Simulation summary

r2SCAN+rVV10 with HSE06 band edges gives a film of IrO₂(100) on ZnF₂(100), fit 4 (remark: this method failed a lab check: a barrier's change between two metals on one substrate) a Schottky barrier height for electrons of 2.20 eV and a Schottky barrier height for holes of 3.96 eV. r2SCAN with HSE06 band edges predicts that Ge(110) contacted by MoN (remark: this method failed a lab check: a barrier's change between two nitrides or other such compounds on Si or Ge) has a Schottky barrier height for electrons of 0.625 eV and a Schottky barrier height for holes of 0.0277 eV. r2SCAN+rVV10 with HSE06 band edges predicts that a film of Ac(111) on B₆O(10-11), fit 2 (remark: this method failed a lab check: a barrier's change between two metals on one substrate) has a Schottky barrier height for electrons of 1.13 eV and a Schottky barrier height for holes of 1.67 eV. r2SCAN+rVV10 with HSE06 band edges gives a film of Al(110) on BaSiF₆(11-20) (remark: this method failed a lab check: a barrier's change between two metals on one substrate) a Schottky barrier height for electrons of 3.32 eV and a Schottky barrier height for holes of 7.00 eV. r2SCAN+rVV10 with HSE06 band edges gives single-layer WSi₂N₄ in contact with Ag(100) (remark: this method failed a lab check: a barrier's change between two contacts, against spectra) a Schottky barrier height for electrons of 0.642 eV and a Schottky barrier height for holes of 2.05 eV. r2SCAN+rVV10 with HSE06 band edges gives a film of Ni₃Si(111) on Ge₂Sb₂Te₅(0001) (remark: this method failed a lab check: a barrier's change between two metals on one substrate) a Schottky barrier height for electrons of -0.00266 eV and a Schottky barrier height for holes of 0.335 eV. r2SCAN+rVV10 with HSE06 band edges gives single-layer ZrSe₂ in contact with VS₂ (remark: this method failed a lab check: a barrier's change between two contacts, against spectra) a Schottky barrier height for electrons of 0.600 eV and a Schottky barrier height for holes of 0.442 eV. r2SCAN+rVV10 with HSE06 band edges gives a film of Cu₃Al(100) on trigonal SiO₂(01-11) (remark: this method failed a lab check: a barrier's change between two metals on one substrate) a Schottky barrier height for electrons of 3.41 eV and a Schottky barrier height for holes of 4.46 eV. r2SCAN+rVV10 with HSE06 band edges gives a film of LaGa₂(0001) on LiCl(100) (remark: this method failed a lab check: a barrier's change between two metals on one substrate) a Schottky barrier height for electrons of 1.49 eV and a Schottky barrier height for holes of 6.40 eV. r2SCAN+rVV10 with HSE06 band edges gives a film of Al(100) on RbI(100) (remark: this method failed a lab check: a barrier's change between two metals on one substrate) a Schottky barrier height for electrons of 2.37 eV and a Schottky barrier height for holes of 2.24 eV. r2SCAN with HSE06 band edges predicts that Pt on AlSb(001) (remark: this method failed a lab check: a barrier's change between two contacts on one III–V crystal; this method failed a lab check: a barrier's change between two nitrides or other such compounds on Si or Ge) has a Schottky barrier height for electrons of 1.26 eV and a Schottky barrier height for holes of 0.312 eV. Experiment gives Pt on AlSb a Schottky barrier for holes of 0.58 eV (p-type). r2SCAN+rVV10 with HSE06 band edges predicts that a film of Cu(110) on BP(110) (remark: this method failed a lab check: a barrier's change between two metals on one substrate) has a Schottky barrier height for electrons of 1.17 eV and a Schottky barrier height for holes of 0.781 eV. r2SCAN+rVV10 with HSE06 band edges predicts that a film of Pt(111) on PbF₂(111) (remark: this method failed a lab check: a barrier's change between two metals on one substrate) has a Schottky barrier height for electrons of 3.12 eV and a Schottky barrier height for holes of 2.31 eV. r2SCAN+rVV10 with HSE06 band edges predicts that a film of TiB₂(0001) on GaP(110) (remark: this method failed a lab check: a barrier's change between two metals on one substrate) has a Schottky barrier height for electrons of 1.05 eV and a Schottky barrier height for holes of 1.16 eV. r2SCAN+rVV10 with HSE06 band edges gives a film of VH₂(111) on Li₃As(0001), fit 2 (remark: this method failed a lab check: a barrier's change between two metals on one substrate) a Schottky barrier height for electrons of 0.784 eV and a Schottky barrier height for holes of 0.297 eV. r2SCAN+rVV10 with HSE06 band edges predicts that a film of HfH₂(101) on cubic ZnS(100) (remark: this method failed a lab check: a barrier's change between two metals on one substrate) has a Schottky barrier height for electrons of 1.87 eV and a Schottky barrier height for holes of 1.54 eV.